Calculated properties

We ran HSE06 hybrid DFT on Hg2GeS [R3m] and found that its calculated smallest valence-to-conduction band separation at the same k-point is 1.13 eV, its calculated electronic band gap Eg with SOC included is 0.39 eV and its calculated direct band gap with SOC is 1.04 eV. We ran r2SCAN meta-GGA on sodium aluminium diphosphate (NaAlP2O7) [P21/c, #14] and found that its calculated electronic band gap is 6.30 eV.